| Crystal | Symmetry | System | Theory | Calculated band gap [eV] | expt. |
|---|---|---|---|---|---|
| GaAl$_{2}$Sc$_{3}$N$_{6}$ | No. 12 | - | r2SCAN0 | 3.32 | - |
| 4H-SiC | No. 186 | (10$\bar{1}$0) slab, slab thickness 8.0 Å, H-passivated | PBE0@PBE | 4.43 | bulk SiC (4H, P63mc): band gap 3.26 eV (below 5 K) |
| KO$_{4}$Cl | No. 62 | (001) slab, film thickness 11.2 Å | DFT (PBE) | 5.43 | bulk KO4Cl (Pnma): band gap 6.0 eV (approximate value) |
| HfSnO4 | P21/c | (001) surface, 8.1 Å film | DFT (PBE) | 2.19 | - |
| In$_{2}$RbCsBr$_{3}$F$_{3}$ | No. 160 | - | PBEsol0 | 3.88 | - |
| 4H-ZnSe | - | (10$\bar{1}$0) slab, film thickness 10.4 Å | DFT (r2SCAN) | 1.93 | bulk ZnSe (F-43m): band gap 2.71 eV (298 K) |
| CuPt-ordered Ga$_{0.5}$In$_{0.5}$As | - | (11$\bar{2}$0) slab, film thickness 4.2 Å | DFT (r2SCAN) | 1.91 | Ga0.5In0.5As (alloy): band gap 0.8 eV (polycrystal, 100 K, direct, n = 5e16 to 2.5e18 cm-3, photoconductivity) |
| InAlSc$_{2}$N$_{4}$ | No. 8 | (010) slab, film thickness 4.7 Å | r2SCAN+D3(BJ)-ATM | 1.15 | - |